First-principles data

Within hybrid DFT (HSE06), CdZn3S4 (space group Pm-3m) (remark: doubtful: the cell and its end members may not have kept one structure) is found to have an E_mix (ref. CdS and ZnS, both Fm-3m) of 44.26 meV atom⁻¹.